{"formula": "chalcopyrite MgSiN2", "case": "under uniaxial strain of -0.8% in the [001] direction", "xc": "DFT-PBE", "mean transverse strain [%]": 0.303}
{"formula": "WMoSe2Te2", "sg": "P3m1", "case": "+0.75% uniaxial strain along [11-20]", "xc": "rev-vdW-DF2", "mean transverse strain [%]": -0.146}
{"formula": "scandium lead niobium oxide (ScPb2NbO6)", "sg": "Pmm2, orthorhombic", "case": "under uniaxial strain of +0.8% in the [010] direction", "xc": "DFT-r2SCAN", "mean transverse strain [%]": -0.287}
{"formula": "indium aluminum arsenide (In2AlAs3)", "sg": "P3m1, trigonal", "case": "under uniaxial strain of -2% in the [1-100] direction", "xc": "DFT-PBEsol", "mean transverse strain [%]": 0.569}
{"formula": "NaH6TeO6F", "sg": "R3, rhombohedral", "case": "under uniaxial strain of -0.8% in the [0001] direction", "xc": "DFT-PBE", "mean transverse strain [%]": 0.289}
{"formula": "MgCd2PAs", "sg": "P3m1, trigonal", "case": "under uniaxial strain of +3.6% in the [11-20] direction", "xc": "DFT-PBEsol", "mean transverse strain [%]": -1.186}
{"formula": "low cristobalite (SiO2)", "case": "under uniaxial strain of -1.5% in the [001] direction", "xc": "DFT-PBE", "mean transverse strain [%]": -0.120}
{"formula": "yttrium gallium aluminum nitride (YGaAl2N4)", "sg": "P-42m, tetragonal", "case": "under uniaxial strain of +0.5% in the [001] direction", "xc": "DFT-PBEsol", "mean transverse strain [%]": -0.197}